First-principles data

H2F3⁻-induced Si–O bond scission in Si(OSiH3)2(CH3)–OSiH3 (low-k OSG cluster model) in aqueous solution (with 3 extra explicit water molecules and 1 M etchant, via an associative route) was studied in r2SCAN-D4/SMD//B3LYP-D4 (remark: this method missed its lab check), where its relative Gibbs energy of the intermediate adduct (25 °C, separated reactants taken as zero) equals 46.9 kJ/mol.

Within PBE0-D3(BJ)/SMD//B3LYP-D4, the aqueous-phase reaction of Ge(OH)3-OH with F⁻ that breaks the Ge–O bond (with 3 extra explicit water molecules and 1 M etchant, via an associative route) (remark: this method missed its lab check) is found to have a relative Gibbs energy of the intermediate adduct (25 °C, separated reactants taken as zero) of 14.2 kJ/mol, a ΔG‡ of TS2 (Ge–O scission with 2 H transfers, 25 °C) measured from the separated reactants of 65.2 kJ/mol and a ΔGPC relative to isolated reactants (T = 25 °C) of 38.1 kJ/mol.

H3PO4 attack on a Si(OH)3-OSiF3 cluster representing SiO2 with Si–O bond rupture in aqueous medium (with 3 extra explicit water molecules and 1 M etchant, via an associative route) was studied in r2SCAN-D4/SMD//B3LYP-D4 (remark: this method missed its lab check), where its relative Gibbs energy of the intermediate adduct (25 °C, separated reactants taken as zero) equals 20.5 kJ/mol.

Within LC-ωPBE-D3(BJ)/SMD//B3LYP-D4, hydrolysis of the Ga–As bond in the GaAs cluster model Ga(OH)2(H2O)-AsH2 by H2O in aqueous solution (neat H₂O, hydrolytic route, 4 added explicit H₂O) (remark: this method missed its lab check; includes the metal's uptake of water; the metal may hold too few waters) is found to have a ΔG(separated reactants → intermediate) at 25 °C (bond intact, no new groups on the metal other than aqua ligands) of 14.3 kJ/mol.